Simulation summary

formula & space group & system & functional & remark & effective mass of electrons [m_0] & experimental value \\
\hline
ordered Sc$_{0.5}$In$_{0.5}$N & Pmm2, orthorhombic & under biaxial strain of -1.5% in the (001) plane & SCAN & - & 0.43 & - \\
Mg1 O4 Sn3 & Pmm2, orthorhombic & - & DFT-r2SCAN & - & 0.41 & - \\
Nb2 O8 Sc1 Y1 & P2, monoclinic & under biaxial strain of +1.5% in the (001) plane & rev-vdW-DF2 & - & 2.77 & - \\
Al1 Ga4 In1 P6 & Cm, monoclinic & under biaxial strain of +1% in the (100) plane & DFT-PBEsol & doubtful & 0.31 & - \\
Hf1 La2 O6 Pb1 & R$\bar{3}$, rhombohedral & - & DFT-PBE & - & 2.11 & - \\
ordered SnS$_{1.75}$Se$_{0.25}$ & R3m, rhombohedral & +1.5% strain applied along the [1$\bar{1}$00] axis & DFT-PBE & - & 0.44 & - \\
ordered In$_{0.25}$Ga$_{0.75}$Se$_{0.75}$S$_{0.25}$ & P3m1, trigonal & P = 2 GPa & PBE+D3 & - & 0.11 & - \\
Zn2SnSiO6 & R3 & +2% biaxial strain in the (11-20) plane & DFT-r2SCAN & - & 0.26 & - \\
ordered Ga$_{0.5}$Al$_{0.5}$P$_{0.5}$Sb$_{0.5}$ & Pmm2, orthorhombic & - & PBE+D3(BJ) & doubtful: the gap is so narrow that the bands may be inverted & 0.15 & - \\
CaCdS2O8 & Amm2 & +2.4% uniaxial strain along [100] & DFT-PBEsol & - & 0.52 & - \\
InGa2AlSe6 & Cm & - & DFT-PBEsol & - & 0.17 & - \\
orthorhombic MgGeN$_2$ & Pna2$_1$, orthorhombic & - & vdW-DF-cx & - & 0.24 & - \\
PbS & Fm-3m & on the lattice of BaS & DFT-PBE & - & 0.20 & unstrained PbS (halite, Fm-3m): electron mass 0.16 m_e (density-of-states) \\
Mo1 O9 W2 & P$\bar{3}$m1, trigonal & +2.4% equibiaxial strain in (11$\bar{2}$0), other strain components zero & DFT-r2SCAN & doubtful & 0.25 & - \\
PbSi3C4 & Cm & - & DFT-PBEsol & - & 0.46 & - \\
ordered Sn$_{0.5}$Si$_{0.5}$O$_2$ & Pc, monoclinic & +2% equibiaxial strain in (001), other strain components zero & DFT (LDA) & - & 0.59 & - \\
ordered Cs$_{0.5}$Rb$_{0.5}$PbBr$_3$ & P4/mmm, tetragonal & - & DFT-PBE & - & 0.22 & - \\
In4Se3S & Cm & -1.5% biaxial strain in the (100) plane & PBE+D3(BJ) & - & 0.10 & - \\
ordered In$_{0.5}$Ga$_{0.5}$S & I222, orthorhombic & constrained to the InGaSe$_2$ lattice & DFT-PBEsol & doubtful: the gap is so narrow that the bands may be inverted & 0.39 & - \\
LiBiO3 & R-3 & - & mBJ & - & 0.57 & - \\
ordered W$_{0.25}$Mo$_{0.75}$Te$_2$ & P$\bar{6}$m2, hexagonal & - & r2SCAN+rVV10 & - & 0.51 & - \\
Ag3 Cu5 O4 & Cm, monoclinic & under biaxial strain of +3% in the (001) plane & DFT-PBEsol & doubtful: the gap is so narrow that the bands may be inverted & 0.83 & - \\
Cs1 Cu1 Mo1 S4 & F$\bar{4}$3m, cubic & - & vdW-DF-cx & - & 1.11 & - \\
MgTa2O6 & Cmmm & - & RPBE & - & 0.96 & - \\
Ge1 N2 Zn1 & R$\bar{3}$m, rhombohedral & under biaxial strain of +1.5% in the (10$\bar{1}$0) plane & DFT (LDA) & - & 0.42 & - \\
Na2PtO6 & R-3 & at 6 GPa & DFT-PBE & doubtful & 1.38 & - \\
O9 Pb3 Sn1 Ti2 & Cm, monoclinic & - & BLYP & - & 1.13 & - \\
Hf1 O4 Sn1 & Cmmm, orthorhombic & - & PW91 & - & 0.33 & - \\
ZrSn3C4 & P-43m & - & DFT-PBEsol & - & 0.39 & - \\
Au1 Rb1 & Pm$\bar{3}$m, cubic & constrained to the CsAu lattice & DFT-PBE & - & 0.30 & - \\
InGaN2 & Cm & - & RPBE & - & 0.06 & - \\
Al1 Ga2 Lu1 O6 & R3, rhombohedral & - & DFT-r2SCAN & - & 0.34 & - \\